DFT results

We ran PBEsol on BaMgBiBr in No. 166 and found that its computed band gap is 1.10 eV.
When T′-phase La2CuO4 (+3% equibiaxial strain in (110)) is calculated with HSE06, the computed band gap is 0.00 eV.
When ZnSiN2 in No. 166 (P = 4 GPa) is calculated with HSE06@PBE, the computed band gap is 3.76 eV.
We ran HSE06 on WRu3N4 in No. 35 and found that its computed band gap is 0.00 eV.
When Ba2LaRuO6 in R-3 (+2% uniaxial strain along [11-20], other dimensions held) is calculated with PBEsol (remark: not the ground state; doubtful: the gap is so narrow that the bands may be crossed or inverted), the computed band gap is 0.13 eV.
When Mg2Zn5STe6 in No. 160 is calculated with HSE06, the computed band gap is 1.67 eV.
We ran mBEEF on Ta2WCo in Fm-3m (on the lattice of Ta2WRu) and found that its computed band gap is 0.00 eV.
We ran BLYP on Ba2Sc2O5 in No. 123 and found that its computed band gap is 1.74 eV.